Computed values

Task: estimate the r2SCAN meta-GGA result for monoclinic Ba$_2$CaCuGa$_2$F$_{14}$ (space group No. 15).
Answer: ΔH$_f$ -3.39 eV per atom

Q: What does r2SCAN shifted to the HSE06 gap give for cubic Sr$_2$PdTiO$_6$ (space group No. 225)?
A: The α$_{direct}$ at λ = 589 nm is 0.00 per μm and the photovoltaic efficiency limit of a 0.5 μm film from direct optical transitions is 11.2 %.

Task: estimate the r2SCAN+rVV10 result for C3H7NO4 (space group Pna21).
Answer: ΔH$_f$ -0.45 eV per atom

Task: estimate the r2SCAN+rVV10 result for monoclinic Ba$_6$BiI$_5$ (space group No. 12).
Answer: avg. Bader vol. (Ba) 31.7 Å^3, avg. Bader vol. (Bi) 60.6 Å^3 and avg. Bader vol. (I) 51.7 Å^3

Task: estimate the r2SCAN+rVV10 result for RuHg2KCl8 (space group P-1, no. 2).
Answer: abs(m$_{spin}$) on Ru (SOC) 0.72 μ_B

Task: estimate the r2SCAN meta-GGA result for orthorhombic CsLiAmO$_3$ (space group No. 63).
Answer: abs(m$_{spin}$) on Am (SOC) 4.55 μ_B and net spin moment μ$_S$ from a spin-orbit calculation 4.84 μB per formula unit

Q: What does r2SCAN meta-GGA give for hexagonal V$_4$AuSnC$_2$ (space group No. 187)?
A: The volume is 12.9 Å3/atom.

Task: estimate the r2SCAN meta-GGA result for tetragonal BaCuAgAs$_2$ (space group No. 119).
Answer: reflectance dip wavelength 410 nm and reflectance at the dip 32 %

Task: estimate the r2SCAN meta-GGA result for orthorhombic LaAg$_3$Zn$_2$ (space group No. 63).
Answer: interband imaginary permittivity ε″ at 0.5 eV 87, interband imaginary permittivity ε″ at 0.75 eV 57, interband imaginary permittivity ε″ at 1 eV 51, interband imaginary permittivity ε″ at 1.25 eV 30, interband imaginary permittivity ε″ at 1.5 eV 24 and interband imaginary permittivity ε″ at 2 eV 18

Q: What does r2SCAN meta-GGA give for Ta4Co4Ir5 (space group I4/m)?
A: The N(E$_F$) including spin-orbit coupling is 0.27 per eV per atom and the cohesive energy with SOC is 6.64 eV per atom.

Q: What does r2SCAN meta-GGA give for orthorhombic Y$_3$Au$_4$Al$_4$ (space group No. 71)?
A: The absorption cross section per particle volume (C$_{abs}$/V) for a small sphere immersed in water, 400 to 700 nm is 17 μm²/μm³ and the absorption cross section per particle volume (C$_{abs}$/V) for a small sphere immersed in water, 700 to 1350 nm is 7.1 μm²/μm³.

Q: What does r2SCAN meta-GGA give for rhombohedral YAu$_3$Al$_7$ (space group No. 167)?
A: The absorption cross section per particle volume (C$_{abs}$/V) for a small sphere immersed in water, 400 to 700 nm is 9.8 μm²/μm³ and the absorption cross section per particle volume (C$_{abs}$/V) for a small sphere immersed in water, 700 to 1350 nm is 3.4 μm²/μm³.

Task: estimate the r2SCAN meta-GGA result for hexagonal ScAl$_2$ (space group No. 194).
Answer: bulk modulus B$_0$ 95 GPa

Q: What does r2SCAN meta-GGA give for orthorhombic V$_5$Pd (space group No. 65)?
A: The number of electrons in occupied 3d states per V atom is 4.0, the occupied V 3d band centre relative to E$_F$ is -1.59 eV, the number of electrons in occupied 4d states per Pd atom is 9.1 and the occupied Pd 4d band centre relative to E$_F$ is -4.33 eV.

Q: What does r2SCAN meta-GGA give for rhombohedral Mg$_2$PdZn$_3$ (space group No. 166)?
A: The interband imaginary permittivity ε″ at 3 eV is 13 and the interband imaginary permittivity ε″ at 5 eV is 4.1.

Task: estimate the r2SCAN meta-GGA result for KLiU2S4 (space group Cmcm).
Answer: ΔH$_f$ -1.79 eV per atom

Task: estimate the r2SCAN meta-GGA result for tetragonal NiPd$_4$Cu (space group No. 123).
Answer: CIE L* 86, CIE 1976 a* coordinate 0.00, CIELAB yellow-blue coordinate b* 6 and metric chroma C*$_{ab}$ 6

Q: What does r2SCAN+rVV10 give for monoclinic SnVSe$_4$ (space group No. 12)?
A: The D(E$_F$) is 0.57 per eV per atom.

Q: What does r2SCAN+rVV10 give for monoclinic Nb$_3$WSe$_8$ (space group No. 8)?
A: The N(E$_F$) including spin-orbit coupling is 0.23 per eV per atom.

Task: estimate the r2SCAN meta-GGA result for the 121Sb Mössbauer spectrum of Sc6CuSb2 (space group P-62m).
Answer: isomer shift (IS) at the Sb site relative to InSb 1.84 mm/s, Mössbauer quadrupole coupling of antimony 0.26 mm/s, V$_{zz}$ at the Sb nucleus -0.60 ×10²¹ V/m² and Sb quadrupolar asymmetry parameter η$_Q$ 0.00

Task: estimate the r2SCAN meta-GGA result for monoclinic TaCo$_2$B (space group No. 14).
Answer: elastic constant C$_{44}$ 188 GPa, elastic constant C$_{55}$ 180 GPa, elastic constant C$_{66}$ 144 GPa, elastic constant C$_{15}$ 3.1 GPa, elastic constant C$_{25}$ -22.8 GPa and elastic constant C$_{35}$ 18.3 GPa

Q: What does r2SCAN meta-GGA give for the 99Ru Mössbauer spectrum of SrCaRu2Si4 (space group Pm)?
A: The mean IS (vs. metallic Ru) is -0.28 mm/s.

Q: What does r2SCAN+U give for BiCrO3 (space group R3m)?
A: The ab-plane effective electron mass is 0.38 mₑ and the electron effective mass along the c axis is 0.44 mₑ.

Task: estimate the r2SCAN meta-GGA result for monoclinic Mg$_2$Pd$_4$Au$_3$ (space group No. 12).
Answer: ΔH$_f$ -0.47 eV per atom

Task: estimate the r2SCAN meta-GGA result for orthorhombic SrSbS$_3$ (space group No. 62).
Answer: unscreened free-carrier plasma energy ħω_p 2.16 eV, lowest unscreened intraband plasma energy over electric-field directions 1.40 eV, first (lowest) plasmon energy 16.95 eV, solar absorptance α$_s$ (opaque) 69 %, T$_{lum}$ (film thickness 10 nm) 58 % and width of the hyperbolic frequency range 0.00 eV

Task: estimate the r2SCAN meta-GGA result for Pd2HgLiF8 (space group C2/m, no. 12).
Answer: separation of the two highest valence bands in the VBM spin channel 0.36 eV

Task: estimate the r2SCAN meta-GGA result for the 193Ir Mössbauer spectrum of tetragonal CaTi$_4$Ir$_5$ (space group No. 123).
Answer: mean IS (vs. metallic Ir) 1.31 mm/s

Q: What does r2SCAN meta-GGA give for orthorhombic Sr$_2$Cu$_3$Si (space group No. 25)?
A: The number of electrons in occupied 3d states per Cu atom is 9.8, the occupied Cu 3d band centre relative to E$_F$ is -2.99 eV, the number of electrons in occupied 3p states per Si atom is 3.9 and the occupied Si 3p band centre relative to E$_F$ is -2.03 eV.

Q: What does r2SCAN meta-GGA give for orthorhombic Fe$_2$PdPt$_3$ (space group No. 70)?
A: The ρλ along the worst axis is 16.0 ×10⁻¹⁶ Ω m² and the charge-current spin polarization P$_j$ is 61 %.

Q: What does r2SCAN meta-GGA give for orthorhombic Pt$_5$Zn$_2$Si (space group No. 55)?
A: The modulus of rigidity is 70.7 GPa, the tensile modulus is 191 GPa, the negative ratio of transverse to axial strain is 0.35, the calculated density is 16.4 g/cm3, the modulus of hydrostatic compression is 217 GPa and the Ranganathan–Ostoja-Starzewski anisotropy index is 0.37.

Task: estimate the r2SCAN meta-GGA result for tetragonal Ti$_5$CoSb$_2$ (space group No. 140).
Answer: magnetic polarization J 0.23 T and degree of spin polarisation at the Fermi energy -1 %

Task: estimate the r2SCAN+rVV10 result for Bi4In2S9 (space group P-3c1).
Answer: K/G 3.50, P-wave velocity V$_P$ 4.14 km s⁻¹, v$_t$ 1.88 km s⁻¹, mean acoustic wave velocity 2.12 km s⁻¹, Debye temperature T$_D$ 215 K and minimum lattice thermal conductivity 0.51 W/m·K